[ωB97X-D3(BJ)] gas-phase reaction of RuH2(PF3)3 with SiH4 giving the oxidative-addition product RuH3(SiH3)(PF3)3 (remark: an atom bridges the metal and another atom in the product; the path may end in a higher isomer of the product): Hirshfeld (stockholder) charge of ruthenium in the product = 0.00 e
[ωB97X-D3(BJ)] gas-phase reaction Ru(TMM)(CO)2 + PH3 → RuH(PH2)(TMM)(CO)2, tmm: trimethylenemethane (remark: a species has a lower, rearranged form; a species is a high-lying triplet, not what would really form): Hirshfeld (stockholder) charge of ruthenium in the product = 0.22 e
[ωB97X-D3(BJ)] gas-phase oxidative addition Ru(dmbd)(CO)2 + GeH4 → RuH(GeH3)(dmbd)(CO)2, dmbd: 2,3-dimethylbutadiene (remark: the bond is only partly broken in the product): Hirshfeld (stockholder) charge of ruthenium in the product = 0.25 e
[ωB97X-D3(BJ)] gas-phase reaction of Ru(CO)4 with HF giving the oxidative-addition product RuHF(CO)4: Hirshfeld (stockholder) charge of ruthenium in the product = 0.28 e